Simulation summary

With DFT-PBEsol, we obtain for an yttrium substitutional on platinum in Pt3In2 (space group P63/mmc, No. 194) (substitution level 1/24) a DOS near E_F (about ±0.4 eV) of 0.278 states/eV per atom.